| Formula | Space group | System | Method | Remark | Result |
|---|---|---|---|---|---|
| gallium zinc oxide (amorphous, 5 Ga per 1 Zn) | - | O atom (bonded to 2 Ga and 1 Zn; 2.90 Å from the defect) at an O vacancy holding one H (charge +1; as H on metal; the missing O was bonded to 3 Ga; nearest metals Ga at 1.8 Å, Ga at 2.3 Å, Ga at 3.1 Å, Zn at 3.1 Å and Ga at 3.5 Å) | HSE06 on r2SCAN geometries | such values missed their lab check; a learned potential made the glass | ¹⁷O quadrupole coupling constant (C_Q) 5.52 MHz |
| tetragonal iridium oxide | P42/mnm | vacancy-mediated migration of potassium, Ir-substitutional, in a pair with V_Ir, rich limits at Δμi = 0 or zero vacancy formation energy, whichever is reached first, without other compounds | DFT (r2SCAN) | this method missed its lab check; a structure wasn't relaxed in its final electronic state; an upper bound; diffusion in real samples may be far faster | Ir-rich activation energy for diffusion via equilibrium vacancies 8.02 eV; O-rich activation energy for diffusion via equilibrium vacancies 5.16 eV |
| Si(100)-(2×1), with one F on each dimer atom | - | etch step (*Si)2(*SiF)SiF → the surface without it + SiF2(g) (SiF2 leaving, with its neighbour's F; doped with As; As in place of a subsurface Si, two bonds from the site), 1.18 nm² cell | HSE06-D3(BJ)//r2SCAN+rVV10 | a state is metallic, and so sensitive to the k-mesh; its electronic state is in doubt; its k-points omit Γ, so the gap may be too wide | theoretical HOMO–LUMO gap of the thin slab before the step, including surface states 0.00 eV |
| w-AlN with 25% of the cation sites occupied by Mg and 25% by Zr (dopants in every other c-plane only) | - | unstrained single-domain Al24Mg12Zr12N48 supercell | hybrid DFT (HSE06) | the same calculation in r2SCAN+rVV10 missed its lab check | d33 20.5 pm/V; d31 -7.5 pm/V; d15 -5.0 pm/V; d33,f with in-plane substrate clamping, along c 11.30 pm/V |
| aluminum nitride | - | lithium-vacancy pair (LiAl–VN), charge 0, spin 1/2, about Cs symmetry, nucleus: N with 4 Al at 1.85 to 1.91 Å, 1.85 Å from the atom with the most spin, mean of 2 alike, the higher in isotropic coupling's size of 2 such | r2SCAN on HSE06 geometries | in a test radical the isotropic part was over 25% off the all-electron value | isotropic part of the nitrogen-14 hyperfine tensor 7.20 MHz; nitrogen-14 anisotropic hyperfine parameter (A∥ − a)/2 1.70 MHz |
| amorphous In-Zn oxide (In:Zn = 5:1) | - | O atom (bonded to 3 In; to 4 In without the defect; 3.31 Å from the defect) at interstitial H (charge -1; as a hydroxyl; nearest metals Zn at 2.4 Å, In at 2.6 Å, In at 2.9 Å, In at 3.0 Å and In at 3.0 Å) | LAK on r2SCAN geometries | such values missed their lab check; a learned potential made the glass; the structure isn't a minimum in HSE06; it may ionize in a larger cell; metals trap two of the electrons, and in HSE06 such forms are almost never as stable as charge +1; includes a lasting rearrangement of the glass | ¹⁷O quadrupole coupling constant (C_Q) 3.50 MHz |
| titanium on the hafnium site near the interface of a-HfO2 on a-InGaZn4O7 | - | in a-HfO2 at 0.7 Å from interface 1, site with 5 bonds to O, EF set at the a-InGaZn4O7 valence-band edge, against hcp Ti and hcp Hf phases | hybrid DFT (HSE06) | one site in one model; a hybrid's energy for a metal is a doubtful reference; not checked against measurements | formation energy of the defect with charge q = 0 0.72 eV |
| α-cristobalite SiO2(101) surface with 4.9 single silanol groups per nm² | - | band of the Si-O stretch of OH bonded to Hf and Si (one mode per cell) at the reacting site before the step O-HfCl3* + H2 → O-HfHCl2* + HCl (earlier: HfCl4 binds at O-H and loses Cl as HCl), lateral cell size 1.6 nm² | DFT-PBEsol | such values missed their lab check in r2SCAN+rVV10; less sure, as it couples to atoms that were held | harmonic vibrational wavenumber ν̃ 807 1/cm |
| clean monoclinic ZrO2(-111) surface | - | Si atom (bonded to 3 H and N, and to O of the surface) of intact adsorbed trisilylamine, coverage = 0.75/nm2 | r2SCAN ΔSCF on r2SCAN+rVV10 geometries | not checked against measurements; at best metastable, as a reacted form is lower | Si 2p3/2 XPS chemical shift vs. the Si atom bonded to 3 H and N in the free SiH3(NSi2H6) molecule -1.46 eV; initial-state contribution to the Si 2p3/2 core-level shift relative to Si bonded to 3 H and N in gaseous SiH3(NSi2H6) 0.17 eV; relaxation part of the Si 2p3/2 core-level binding-energy shift relative to Si with 3 H and N neighbors in isolated gas-phase SiH3(NSi2H6) -1.63 eV |
| gallium nitride | - | manganese-zinc pair (MnGa–ZnGa), charge 0, spin 3/2, about Cs symmetry, nucleus: Ga with 4 N at 1.94 to 1.98 Å, 3.18 Å from the atom with the most spin, mean of 2 alike | hybrid DFT (HSE06) | the isotropic part lacks core polarization | smallest-magnitude principal value of the ⁶⁹Ga hyperfine tensor 11.3 MHz; ⁶⁹Ga principal hyperfine coupling constant (second largest in magnitude) 11.8 MHz; largest-magnitude principal value of the ⁶⁹Ga hyperfine tensor 13.7 MHz |
| H-covered Si(001)-2×1 | - | reaction CH3(g) + H* → CH4(g) (abstraction by a radical) at a surface Ge atom next to Si, 2.36 nm² cell | HSE06-D3(BJ)//r2SCAN+rVV10 with a ωB97M-V cluster correction | not checked against measurements | reactant adsorption energy (negative if bound) -0.15 eV; E_rxn (non-interacting reactants to non-interacting products) -1.58 eV; net energy change for adsorption plus surface reaction, starting from separated reactants and excluding product desorption -1.73 eV; desorption energy of the gas-phase product 0.15 eV |
| organosilica glass (SiCOH) with equimolar CH3 and Si (model composition Si22C22O33H66) | - | reaction Si-O + CH3OH → Si-OCH3 + H-O of one molecule with one Si-O bond, at the saddle point for cleaving one typical 1.63 Å bond of a 130° Si–O–Si bridge, attacked Si center with 3 O and 1 C ligands, leaving O linked to 2 Si | r2SCAN+rVV10 | the glass is a bond-switching model | net atomic charge on the attacked Si (Bader) 3.16 e; net Bader charge on the departing O -1.56 e; Bader charge q of the O from the incoming molecule -1.31 e; Bader charge on the transferred H atom 0.64 e |
| α-AlF3(01-12) at the pentacoordinated surface site | - | ligand transfer F* + AlCl(CH3)2 → CH3* + AlFCl(CH3), which hands CH3 to a top Al atom (originally bonded to 5 F), lateral cell area of 1.92 nm² | r2SCAN+rVV10 | not checked against measurements | energy of the lowest-energy bound state located relative to the separated reactants -2.30 eV; ΔEr from the lowest-energy bound state found to the separated products 3.19 eV |
| second intermediate in the aqueous cleavage of the Sc-O bond of Sc(OH)2(H2O)-OSi(OH)3 (a cluster model of a silicate of Sc) by H3PO4 | - | 3 further explicit waters, etchant at 1 mol/L, a path on which the metal first binds the new group; at this point: with the bond whole and a new group other than water on the metal | ωB97M-V/SMD//B3LYP-D4 | - | WBI of the Sc–O bond to the leaving group 0.24; IAO charge on the central Sc atom 1.36 e; charge of the departing O atom in the intrinsic atomic orbital basis -0.88 e |
| diffusion of the O interstitial or interstitialcy along the Σ11 (113)[1-10] symmetric tilt grain boundary in rock-salt TiN | - | - | DFT-PBEsol | not checked against measurements | activation energy for migration along [1-10] 1.36 eV; activation energy for migration along [33-2] 2.79 eV; lowest-direction migration energy relative to bulk 0.52 eV; migration barrier in the easiest direction minus the bulk's, plus the segregation energy -5.59 eV |
| Cu(P(CH3)3)(acac) adsorbed on Al/Cu-terminated θ-CuAl2(101) | - | acac: acetylacetonate | rev-vdW-DF2 | some starts fell apart, so it may be short-lived | d(Cu–P) in the adsorbate 2.28 Å; length of the longest C-P bond within the adsorbed species 1.84 Å |